Compound & Space group & Theory & Result \\
\hline
CsSrAlSe3 & Cmcm, orthorhombic & r2SCAN+rVV10 & density-of-states mass of conduction electrons 0.43 mₑ; effective conduction band density of states (300 K) 7.2e+18 per cm³; E_CB2 − E_CB1 0.29 eV; effective mass of a hole (m*h) 1.1 mₑ; mdh* 2.4 mₑ; effective DOS Nv (T = 300 K) 9.4e+19 per cm³ \\
Li2CeAgBi2 & P-3m1 & r2SCAN meta-GGA & density-of-states mass of conduction electrons 1.8 mₑ; effective conduction band density of states (300 K) 6.1e+19 per cm³; separation between the lowest conduction band and the next one of the same spin 0.00 eV; effective mass of a hole (m*h) 0.61 mₑ; mdh* 2.8 mₑ; effective DOS Nv (T = 300 K) 1.2e+20 per cm³ \\